Calculated properties

Within SCAN, a (0001)-oriented CoAlO₃ surface in R3̄, #148 (8.6 Å slab) (remark: doubtful: it includes the strain energy of another functional's geometry) is found to have a surface energy of 1.9 J/m².